Simulation summary

We ran GGA-PBE on ordered K$_{0.5}$Rb$_{0.5}$LaSn$_2$O$_6$ (#139) and found that its electron effective mass is 0.19 electron masses.

When BiTeI (#186) is calculated with r2SCAN+D3(BJ), the electron effective mass is 0.36 electron masses.

We ran GGA-PBE on Cd2 O8 S1 Se1 (Pm, monoclinic) and found that its electron effective mass is 0.40 electron masses.

When MgNa$_4$Te$_2$BrCl (#107) is calculated with GGA-PBE, the electron effective mass is 0.32 electron masses.